We ran PET-OMat-S (machine-learned potential) on Zn3Mg3S2Se4 (P-4m2, No. 115) ((1,1) superlattice) and found that its heat of formation is -1.0 eV atom⁻¹.

We ran PET-OMat-S (machine-learned potential) on VNbZr2Hf2N6 (P3m1, No. 156) ((1,1) superlattice) (remark: not the ground state) and found that its G_Hill is 124.7 GPa, its Young's modulus E in the Hill approximation is 319.8 GPa, its C11 is 390.9 GPa, its C12 is 147.5 GPa, its C13 is 188.2 GPa and its C33 is 369.0 GPa.

When BaSrHfZrO6 (R-3m) (2 + 2 superlattice) is calculated with PBEsol (remark: doubtful), the directionally averaged hole effective mass (harmonic mean) is 1.192 mₑ.

We ran PET-OMat-S (machine-learned potential) on AlGaPSb (Pm) (1 + 1 superlattice) and found that its heat of formation is -0.3 eV atom⁻¹.

When Al4Ni3CoSi4 (Cm, No. 8) ((2,2) superlattice) is calculated with r2SCAN (remark: doubtful: it includes the strain energy of another functional's geometry), the heat of formation is -0.5 eV atom⁻¹.

We ran PBE on CaSrNCl (R3m, No. 160) and found that its heat of formation is -1.5 eV atom⁻¹.

When a 2D slab of PbCl2 (bilayer, parallel stacking, Cl over Cl) is calculated with PBEsol, the VBM depth below vacuum is 7.4 eV.

When Al2GaTiAs4 (P-4m2, No. 115) is calculated with rVV10 (remark: doubtful), the average DOS within approximately ±0.4 eV of the Fermi level is 0.412 states/eV per atom and the spin polarization ratio near the Fermi energy is 74.17 %.

We ran PBE on Ti2TaNbRu4 (P4/mmm) (2 + 2 superlattice) and found that its average DOS within approximately ±0.4 eV of the Fermi level is 0.748 states/eV per atom.

When Nb2TiHfC2N2 (P3m1, No. 156) ((2,2) superlattice) is calculated with PET-OMAD-S (machine-learned potential), the V/N is 11 Å3/atom.

We ran PBE on Zn3Hg2CdS6 (Cm, No. 8) and found that its directionally averaged hole effective mass (harmonic mean) is 0.238 mₑ.

When a 2D slab of GaS (double layer, 180° relative rotation, S facing a hollow of the other layer) is calculated with PBE+D3(BJ), the computed E_gap is 2.1 eV.

We ran HSE06 on a 2D slab of MoS2 (double layer, 180° relative rotation, S facing a hollow of the other layer) and found that its CBM depth below vacuum is 4.1 eV.

When ordered PbS0.25Se0.75 (Pmm2, No. 25) is calculated with HSE06, the computed E_gap is 0.7 eV.

When MoWSe2Te2 (P3m1, No. 156) is calculated with HSE06@PBE, the computed E_gap is 1.1 eV.

When AuIrNb6 (P-4m2, No. 115) ((2,2) superlattice) is calculated with PET-MAD-S 1.6 (machine-learned potential), the G_Hill is 48.69 GPa and the Young's modulus E in the Hill approximation is 133.2 GPa.